DFT results

Task: estimate the r2SCAN+rVV10 result for Cu2BeSnTe4 (I-4, no. 82).
Answer: density 5.94 g/cm3, energy relative to competing phases 16 meV/atom and E_coh per atom 3.41 eV per atom